a-InGaZnO4 model prepared by cooling at 270 K/ps, Ga atom (bonded to 5 O at 1.92 to 1.98 Å), defect-free, quenched sample 7
functional: LAK on r²SCAN geometries
remark: such values missed their lab check; a learned potential made the glass
quadrupole coupling C_Q of ⁷¹Ga: 13.3 MHz

amorphous In-Ga-Zn oxide (In:Ga:Zn = 1:1:2), O atom (bonded to 1 Ga and 3 Zn; to 1 Ga and 2 Zn without the defect; 2.60 Å from the defect) at interstitial H (charge -1; as H on metal; nearest metals Zn at 1.7 Å, In at 1.9 Å, Ga at 2.9 Å, Zn at 3.4 Å and Zn at 3.5 Å)
functional: r²SCAN
remark: such values missed their lab check; a learned potential made the glass; usually not the lowest form at this charge
quadrupole coupling C_Q of ¹⁷O: -2.59 MHz
field-gradient asymmetry η: 0.42

gaseous Rh(EtCp)(cod), name: (1,5-cyclooctadiene)(ethylcyclopentadienyl)rhodium
functional: PBE0-D3(BJ)//ωB97X-D3(BJ)
remark: not checked against measurements; the ion is at best metastable
adiabatic electron affinity: -0.31 eV
anion vertical detachment energy: 0.24 eV

V_O in amorphous In-Ga-Zn-O (In:Ga:Zn = 2:3:1 at. ratio), Fermi level at the conduction band minimum, against ½O2
functional: HSE06
remark: a learned potential made the glass; not checked against measurements
standard deviation over samples of the lowest formation energy plus long-range migration barrier (charge +2): 0.18 eV

gas-phase dissociative electron attachment e⁻ + AlF3(SMe2) → AlF3⁻ + Me2S
functional: B2GP-PLYP-D3(BJ)//ωB97X-D3(BJ)
remark: not checked against measurements
thermochemical threshold energy at 0 K: 0.38 eV

RhCl2 adsorbed on Rh(111) with an O precoverage of 9.9 nm⁻², 1.01 nm² cell
functional: rev-vdW-DF2
remark: the layer rearranges into a higher form than its reference, and a lower one may exist; the search may have missed a lower arrangement of the layer
shortest bond from adsorbate Rh to surface Rh: 2.42 Å
shortest bond from adsorbate Cl to surface Rh: 2.40 Å
longest Rh-Cl bond length within the adsorbate: 2.36 Å

gas-phase reaction SiF4(NHMe2) → SiF4 + HNMe2
functional: ωB97M(2)//PBE0-D3(BJ)
remark: not checked against measurements
bond dissociation enthalpy at 298 K: 53.3 kJ/mol

amorphous In-Ga-Zn-O (In:Ga:Zn = 5:1:6), Zn atom (bonded to 4 O; 2.23 Å from the defect) at an O vacancy (charge +2; the missing O was bonded to 2 In and 2 Zn; nearest metals In at 2.2 Å, Zn at 2.2 Å, Zn at 2.2 Å, In at 2.3 Å and Zn at 3.6 Å)
functional: HSE06 on r²SCAN geometries
remark: such values missed their lab check; a learned potential made the glass; includes a lasting rearrangement of the glass; the sign means little, as η is near 1
quadrupole coupling C_Q of ⁶⁷Zn: 17.7 MHz

4H-silicon carbide, Al–B complex (Al_Si–B_Si), 4H polytype, charge 0, Cs symmetry
functional: HSE06 at r²SCAN's lattice
remark: the structure may be metastable in r2SCAN
mean distance from B to 2 C neighbours (for the defect's B): 1.618 Å

amorphous HfO2 with 6.7 F per nm², ligand transfer F* + Ga(NMe2)3 → NMe2* + GaF(NMe2)2, which hands NMe2 to a top Hf atom (originally bonded to 5 F and 1 O), 1.19 nm² cell
functional: transition-state theory on HSE06-D3(BJ)//r²SCAN+rVV10
remark: r2SCAN+rVV10 missed its lab check on barriers; a higher saddle may lie on the way; a lower path may exist; one patch of a glass that a learned potential made; the products lie above the transition state; the surface is metastable, as it has a lower form
log10 of the rate constant of crossing the barrier in s⁻¹ (from the adsorbed state, 150 °C): -9.3
log10 of the rate constant of crossing the barrier in s⁻¹ (from the adsorbed state, 250 °C): -5.0
log10 of the rate constant of crossing the barrier in s⁻¹ (from the adsorbed state, 350 °C): -2.0

titanium trialuminide (space group I4/mmm, no. 139), H at a vacancy trap on the Al sublattice, the lowest of the inequivalent Al sites, H next to 2 Ti and 2 Al
functional: PBEsol on rescaled r²SCAN geometries
remark: not checked against measurements
binding energy of interstitial H to the vacancy (positive if they attract, without zero-point energy): 0.50 eV
binding energy of interstitial H to the vacancy (positive if they attract, with zero-point energy from r2SCAN): 0.54 eV

SiO2 on the polar faces of Al0.25Ga0.75N, mean line of the regular Si atoms inside the amorphous SiO2 in a stack
functional: r²SCAN ΔSCF on HSE06 geometries
remark: one small model of the interface
core-level Si 2p binding energy (from the valence band maximum of Al0.25Ga0.75N, calibrated to one measured line): 101.11 eV

alpha-quartz silica (space group P3_221, no. 154), vanadium hopping between interstitial positions, path: the lowest for long-range travel along one line, charge +2
functional: r²SCAN
remark: the supercell may bias an open shell's anisotropy; not checked against measurements
lowest principal value of the saddle's elastic dipole less the ground state's orientation average (positive if it expands the crystal): -3.9 eV
middle principal value of the saddle's elastic dipole less the ground state's orientation average (positive if it expands the crystal): -0.8 eV
highest principal value of the saddle's elastic dipole less the ground state's orientation average (positive if it expands the crystal): 4.2 eV

Si(100)-(2×1), with one H on each dimer atom, C atom (in C6H10; bonded to 3 H and C; one of 2 alike) of reacted 3-hexyne (inserted into a surface Si-Si bond), coverage 0.85 per nm²
functional: r²SCAN ΔSCF on r²SCAN+rVV10 geometries
remark: other products may be lower
core-level C 1s binding energy (from the vacuum level of the adsorbate-free surface, calibrated to one measured line): 289.54 eV

niobium trialuminide (space group I4/mmm, no. 139), Mg dopant on a Nb site (Mg_Nb), D022 structure
functional: LAK + defect scattering theory
remark: not checked against measurements; only the initial slope, as a whole at.% may add far less; may not be converged with the cell's size
residual resistivity in the dilute limit (averaged over directions): 153 μΩ cm per at.%

gaseous W(C2H5)I(CO)5
functional: ωB97X-D3(BJ)
dipole moment: 2.92 D

amorphous In-Ga-Zn oxide (In:Ga:Zn = 1:3:2), O atom (bonded to 2 Ga and 1 Zn; 2.58 Å from the defect) at an O vacancy (charge 0; the missing O was bonded to 2 In, 1 Ga and 1 Zn; nearest metals In at 1.8 Å, In at 1.9 Å, Ga at 2.2 Å, Zn at 2.5 Å and Ga at 3.6 Å)
functional: LAK on r²SCAN geometries
remark: such values missed their lab check; a learned potential made the glass; the sign means little, as η is near 1
quadrupole coupling C_Q of ¹⁷O: -4.33 MHz

a-Al2O3 with OH coverage of 7.2 nm⁻², C atom (bonded to H and 2 N; one of 2 alike) of intact adsorbed 1,2,4-triazole, coverage 0.90 per nm²
functional: r²SCAN ΔSCF on r²SCAN+rVV10 geometries
remark: not checked against measurements; one small patch, and a learned potential made the glass; the surface is metastable, as it has a lower form
initial-state part of the C 1s shift (relative to C bonded to H and 2 N in gaseous triazole, 1.32 and 1.36 Å from its heavy neighbours): 1.04 eV

Si2 on the mixed aluminum/iridium-terminated IrAl (110) surface
functional: rev-vdW-DF2
shortest bond from adsorbate Si to surface Ir: 2.40 Å
shortest bond from adsorbate Si to surface Al: 2.53 Å
Si-Si bond length within the adsorbate: 2.49 Å

clean Cu(111) single-crystal surface, ordered monolayer of the carboxylic acid C11H5F17O2 (R-COOH → RCOO* + ½ H2, R = 1H,1H,2H,2H-perfluorodecyl), 2.6 molecules per nm², 1 per cell
functional: rev-vdW-DF2
remark: this kind of calculation missed its lab check; such changes were mostly too negative
change in work function on coating: -0.14 eV

PbHfO3 perovskite, stress-free, space group R3c
functional: r²SCAN+rVV10
remark: not checked against measurements
mean bond length of Pb: 2.649 Å
shortest bond of Pb: 2.543 Å
effective coordination number of Pb: 7
largest displacement of Pb from its ideal site: 0.44 Å
mean bond length of Hf: 2.079 Å
shortest bond of Hf: 2.040 Å

amorphous In-Ga-Zn-O (In:Ga:Zn = 1:3:6), Ga atom (bonded to 4 O; 3.37 Å from the defect) at an O vacancy holding one H (charge +1; as H on metal; the missing O was bonded to 1 In, 1 Ga and 1 Zn; nearest metals Ga at 2.0 Å, Zn at 2.3 Å, In at 2.7 Å, Zn at 3.3 Å and Zn at 3.5 Å)
functional: r²SCAN
remark: such values missed their lab check; a learned potential made the glass; includes a lasting rearrangement of the glass
quadrupole coupling C_Q of ⁷¹Ga: 10.5 MHz
field-gradient asymmetry η: 0.70

amorphous In-Ga-Zn-O (In:Ga:Zn = 10:1:1), O atom (bonded to 4 In; 3.80 Å from the defect) at interstitial H (charge -1; as H on metal; nearest metals In at 1.8 Å, In at 2.1 Å, In at 2.8 Å, In at 2.8 Å and In at 2.8 Å)
functional: HSE06 on r²SCAN geometries
remark: such values missed their lab check; a learned potential made the glass; usually not the lowest form at this charge
quadrupole coupling C_Q of ¹⁷O: 2.84 MHz

La2PI2 (space group P-3m1, no. 164), r2SCAN structure
functional: LAK + Boltzmann transport with a constant mean free path
remark: the same calculation in r2SCAN missed its lab check; without dispersion, so weakly bound layers or chains may lie too far apart; so anisotropic that a polycrystal's value can lie far from the mean; numerically unsure, as it hardly conducts in one direction
ordinary weak-field Hall coefficient at 295 K (negative if electron-like) (field along a): -5.34 ×10⁻¹⁰ m³/C
ordinary weak-field Hall coefficient at 295 K (negative if electron-like) (field along c): -10.2 ×10⁻¹⁰ m³/C
ordinary weak-field Hall coefficient at 295 K (negative if electron-like) (averaged over directions): -6.94 ×10⁻¹⁰ m³/C